Computed values

Q: What does DFT (PBE) give for Al2InP2As(100) surface in Imm2, orthorhombic (6.0 Å thick film) (remark: doubtful: it includes the strain energy of another functional's geometry)?
A: The γ_surf is 0.76 J/m^2.

Task: estimate the DFT (PBEsol) result for Al2CuCo(100) surface in Pmn21, orthorhombic (4.1 Å thick film).
Answer: γ_surf 1.62 J/m^2

Q: What does r2SCAN meta-GGA give for the (110) surface of Pb5Se4Te in C2/m (8.2 Å film) (remark: doubtful: it includes the strain energy of another functional's geometry)?
A: The γ_surf is 0.40 J/m^2.

Task: estimate the DFT (PBE) result for GaIn2Sc3N6(100) surface in C2/m, monoclinic (9.7 Å thick film).
Answer: γ_surf 1.63 J/m^2

Q: What does DFT-LDA give for the (0001) surface of ilmenite-type MgSnO3 in R-3 (18.8 Å film)?
A: The γ_surf is 1.22 J/m^2.

Task: estimate the r2SCAN meta-GGA result for AgPdRb2F6(100) surface in I4/mmm, tetragonal (12.2 Å thick film) (remark: doubtful: it includes the strain energy of another functional's geometry).
Answer: γ_surf 0.42 J/m^2

Task: estimate the PET-OMat-S (machine-learned potential) result for C40 VSi2(0001) surface in P6422, hexagonal (8.4 Å thick film).
Answer: γ_surf 1.99 J/m^2

Q: What does DFT (PBE) give for the (100) surface of HfSnO4 in Cmmm (13.6 Å film) (remark: doubtful: it includes the strain energy of another functional's geometry)?
A: The γ_surf is 0.87 J/m^2.